{"formula": "SrYBS4", "sg": "P21/m", "case": "neutral S-on-B antisite, 28-atom cell", "xc": "hybrid DFT (HSE06)", "remark": "doubtful", "calculated maximum bandgap in the neighbourhood of the Fermi energy [eV]": 1.195}
{"formula": "orthorhombic Sr₂Si₂S₃O₃", "sg": "Fmmm", "xc": "WC", "remark": "doubtful: it includes the strain energy of another functional's geometry", "mixing energy relative to SrSiO₃ and SrSiS₃ in the Pm-3m structure [meV/atom]": 264.2}